First-principles data

| Crystal | Space group | Case | Method | Elastic strain energy [meV per atom] | Stress along the uniaxial loading direction (positive for tension) [GPa] |
|---|---|---|---|---|---|
| trigonal PtS2 | P-3m1 | uniaxial strain ε = -1.5% along [11-20] | PBE+D3(BJ) | 2.086 | -2.566 |